Calculated properties

r2SCAN run on Rb3CrS4 (space group Cmc2_1) finished: formation energy per atom = -1.1 eV atom⁻¹
HSE06 run on La2HfWO8 (space group C2) finished: formation energy per atom = -3.2 eV atom⁻¹
r2SCAN run on KTa(PO4)2 (space group C2/m) finished: formation energy per atom = -2.7 eV atom⁻¹
r2SCAN run on TaVMn2 (space group Fm-3m) finished: formation energy per atom = -0.1 eV atom⁻¹